DFT results

With DFT (PBEsol), we obtain for Nb_4/1T-HfS2 (monolayer) (not reacted with the substrate) (remark: the same calculation in r2SCAN+rVV10 missed its lab check; rests on an intact structure that is metastable against reacting with the surface; the flat form isn't level) a heaped or upright form energy, taken relative to the flat-lying form of -0.59 eV.
With HSE06+D3(BJ)//r²SCAN+rVV10, we obtain for Al_6/m-HfO2(-111) with 2.3 terminal OH/nm² and 2.3 bridging OH/nm² (not reacted with the substrate) (remark: the same calculation in r2SCAN+rVV10 missed its lab check; rests on an intact structure that is metastable against reacting with the surface; the flat form isn't level) a heaped or upright form energy, taken relative to the flat-lying form of -0.61 eV.